DFT results

wurtzite gallium mononitride, V_Ga–Mn_Ga center, charge -2, spin 3/2, about Cs symmetry, nucleus: Ga with 4 N at 1.94 to 1.95 Å, 3.2 Å from the atom with the most spin, mean of 2 alike, the lower in isotropic coupling's size of 2 such by r2SCAN on HSE06 geometries (remark: may be spin-contaminated) -> quadrupole coupling eQVzz/h of ⁶⁹Ga -1.51 MHz, net spin on the atom (in its Voronoi cell) 0.008 electrons